DFT results

| compound | system | functional | average interfacial Al-N bond length (added atoms to substrate) [Å] | average interfacial Ni-N bond length (added atoms to substrate) [Å] |
|---|---|---|---|---|
| N-adsorbed NiAl(110) surface in the CsCl structure, 1 N atom per cell | 93 Å² surface cell | DFT (r2SCAN) | 2.05 | 1.86 |